Computed values

Formula; Symmetry; Method; Mean atomic volume [Å3/atom]
CoNi2Pt2; I4mm; EAM (force field); 12.3